At the r2SCAN on r2SCAN+rVV10 geometries level, a surface Ru atom (bonded to 9 Ru, and to F of the adsorbate; 1.2 Å below the adsorbate-free surface's top heavy atom) beside intact adsorbed CF2 on (0001) face of ruthenium with 25% of its hcp hollows filled by oxygen in a 2×2 superstructure (at a coverage of 0.99/nm²) (remark: at best metastable, as a reacted form is lower) shows a ground-state QTAIM charge of Ru of 0.12 e and an atoms-in-molecules (AIM) charge on Ru with the core vacancy present and its charge counted of -0.17 e.